Computed values

r2SCAN+U predicts that tetragonal CrGeRuO6 (P4_2nm) has a cell volume per atom of 10.0 Å3/atom.

r2SCAN meta-GGA predicts that Mg2PdAg (P4/mmm) has a cell volume per atom of 16.8 Å3/atom.